We ran r2SCAN+rVV10 on the (021) surface of Y5Fe2Te2 (Cmcm) (ending in Y over Y and YTe) and found that its vacuum work function is 2.9 eV. When a dilute Zn solute in SrCu4Sn2 (I4/mcm) is calculated with r2SCAN (remark: it replaces Cu; with a chemical potential of 0.0 eV for the replaced atom), the enthalpy of solution from the pure element is 0.02 eV. We ran r2SCAN on Sc5O2 (C2/c) and found that its NN Sc–O separation is 2.20 Å. When an excess electron self-trapped as a small polaron in monoclinic potassium germyl (P21/m) is calculated with r2SCAN (remark: no self-trapped carrier was found), the E_ST is 0.00 eV. When the neutral point defect V_O in mullite-type Al5O6(BO3) (Wyckoff position 8b (0.24, 0.19, 0.48), in the O-rich limit) is calculated with r2SCAN, the formation energy E_f is 6.7 eV. When monoclinic Ba6Ag3Au (P21/m) is calculated with r2SCAN, the magnetization M is 0.1 μB per atom. When a random substitutional alloy of Y3.75Lu1.25Ge3 (P63/mcm) is calculated with r2SCAN, the enthalpy of formation is -0.9 eV atom⁻¹. We ran r2SCAN+U on the (10-1) monoclinic Ca2AlMoO6 surface (P21/c) (outermost layer 2 O, subsurface O) and found that its E_surf is 1.5 J m-2.